Simulation summary

- sphalerite-type CdTe, under uniaxial strain of +1.2% in the [111] direction: DFT-HSE06 theoretical energy gap 1.24 eV [observed: unstrained CdTe (F-43m): band gap 1.5 eV (bulk)]
- FeCr5Se3Te3 (No. 156), -1% (0001) biaxial strain: DFT-PBEsol strain perpendicular to the (0001) plane 0.895 %
- V2Cs4S5 (No. 8), -2.4% (010) biaxial strain: DFT-PBEsol magnetic moment per atom 0.36 μ_B/atom
- MgGeSn2O6 (No. 146): PBE+U hole eff. mass (directional harmonic avg.) 1.912 m0